Within ωB97M-V/SMD//B3LYP-D4 with no outer waters, [Mg(C2HO4)(H2O)4]⁺(aq) (octahedral, singlet, ligand bound by 2 carboxyl O, protonated at carboxyl O; ligand, in any protonation state: oxalate) is found to have an IAO net charge q(Mg) of 1.66 e, an IAO charge on the oxalate ligand of -0.88 e, an average net charge per water ligand from IAO population analysis of 0.06 e and a highest IAO charge on any H atom of 0.444 e.